Computed values

Compound; Space group; Method; Volume [Å³ per atom]
Hf4CN3; C2/m, #12; PBEsol; 11.6